DFT results

1. rhombohedral CuCo3Ni2S8 in R3m: DFT-r2SCAN electronic DOS in a window of about ±0.4 eV centered on the Fermi energy 0.455 states/eV per atom
2. Sc3CoAu2 in P4/mmm, Zn substituting for Au, 12.5% Zn: DFT-PBEsol electronic DOS in a window of about ±0.4 eV centered on the Fermi energy 0.741 states/eV per atom, electron spin polarization in an energy window around EF -0.79 %
3. orthorhombic HfTa2WSi2 in Fmm2, neutral Hf_W defect, 36-site supercell: TM electronic DOS in a window of about ±0.4 eV centered on the Fermi energy 0.581 states/eV per atom
4. Y6PtIn2 in P-62m, Al substituting for In, 1 in 6: DFT-r2SCAN electronic DOS in a window of about ±0.4 eV centered on the Fermi energy 1.236 states/eV per atom
5. hexagonal Nb5BGe3 in P6_3/mcm: DFT-HSE06 electronic DOS in a window of about ±0.4 eV centered on the Fermi energy 0.379 states/eV per atom
6. tetragonal Pd5InSb in P4/mmm: DFT-PBEsol electronic DOS in a window of about ±0.4 eV centered on the Fermi energy 0.224 states/eV per atom
7. NiIn5 in I4/mcm, neutral In vacancy (10-fold site), 24-atom cell: DFT-HSE06 (remark: doubtful) electronic DOS in a window of about ±0.4 eV centered on the Fermi energy 0.381 states/eV per atom
8. orthorhombic FeZnSnO4 in Imma, neutral H_i defect, 28-site supercell: DFT-r2SCAN electronic DOS in a window of about ±0.4 eV centered on the Fermi energy 0.135 states/eV per atom, electron spin polarization in an energy window around EF -70.16 %, cell spin magnetic moment 15.74 μB, maximum spin magnetic moment on a single atom 3.534 μB
9. tetragonal Rh4Zn3Sb in I4/mmm, Pb_Sb defect, 1 out of 4: DFT-PBEsol electronic DOS in a window of about ±0.4 eV centered on the Fermi energy 0.271 states/eV per atom
10. tetragonal SnSi4CGe4 in I-4m2, neutral Si_C defect, 50-site supercell: DFT-PBEsol electronic DOS in a window of about ±0.4 eV centered on the Fermi energy 0.181 states/eV per atom
11. rhombohedral Ti2Co3Sn2 in R3m: SOGGA11 electronic DOS in a window of about ±0.4 eV centered on the Fermi energy 0.597 states/eV per atom, electron spin polarization in an energy window around EF 32.88 %, maximum spin magnetic moment on a single atom 0.597 μB
12. rhombohedral Ba8Pd3Cu in R-3m, neutral V_Pd defect, 24-site supercell: DFT-HSE06 electronic DOS in a window of about ±0.4 eV centered on the Fermi energy 0.728 states/eV per atom
13. orthorhombic V2Fe3Pt3 in Pmmm, neutral vanadium-on-iron antisite (site 1 of 3), 32-site supercell: BEEF-vdW (remark: doubtful) electronic DOS in a window of about ±0.4 eV centered on the Fermi energy 0.875 states/eV per atom, electron spin polarization in an energy window around EF -50.60 %, cell spin magnetic moment 14.3 μB, maximum spin magnetic moment on a single atom 2.588 μB
14. AlB2-type ScB2 in P6/mmm, Sr substituting for Sc, 12.5% Sr: DFT-r2SCAN electronic DOS in a window of about ±0.4 eV centered on the Fermi energy 0.283 states/eV per atom
15. cubic Mn2CoGa in F-43m, Ti_Co defect, dopant: Ti, 25%: AM05 (remark: doubtful) electronic DOS in a window of about ±0.4 eV centered on the Fermi energy 1.036 states/eV per atom, electron spin polarization in an energy window around EF -19.75 %, cell spin magnetic moment 26.11 μB, maximum spin magnetic moment on a single atom 3.122 μB
16. hexagonal Sb2Te in P-3m1, Ag substituting for Sb (site 3 of 3), 16.7% Ag: vdW-DF3-opt2 electronic DOS in a window of about ±0.4 eV centered on the Fermi energy 0.552 states/eV per atom